Calculated properties

orthorhombic SiS2 by GAM → computed largest energy gap near the Fermi level 2.882 eV, computed ε(lowest unoccupied) − ε(highest occupied) 2.882 eV
TiNi2 in P63/mmc by DFT-PBEsol → bulk elastic modulus 203 GPa
FrY2F7 in Cmmm, neutral fluorine vacancy (VF) (site 2 of 3), 30-atom supercell by DFT-HSE06 → computed largest energy gap near the Fermi level 5.659 eV, computed ε(lowest unoccupied) − ε(highest occupied) 1.609 eV, total spin moment ms of the cell 1 μB, largest on-site spin moment 0.049 μB
A15 Nb3In, substitutional manganese impurity at the indium site (MnIn), 1 out of 8 by DFT-HSE06 (remark: doubtful: a missing or small moment may come from starting with too little spin, or none) → ΔE_sub 1.98 eV
Mg5PdAg4 in P4/mmm, (101) surface, 12.7 Å film by DFT-r2SCAN → E_vac − EF 3.70 eV
ZrTi6Sb6 in P6/mmm by vdW-DF2 (remark: doubtful: it includes the strain energy of another functional's geometry) → ΔHf -0.26 eV/atom
BaAg4As2 in P42/mnm, (001) surface, 8.6 Å film by DFT-HSE06 → E_vac − EF 4.14 eV
CaYPt2 in P4/mmm, neutral yttrium-on-platinum antisite defect (YPt), pure-element reservoirs, 32-atom supercell by BEEF-vdW (remark: doubtful: it includes the strain energy of another functional's geometry) → ΔEf 3.44 eV